Calculated properties

Task: estimate the DFT-HSE06 result for K₂PtI₄ in P4/mmm.
Answer: theoretical E_gap 2.16 eV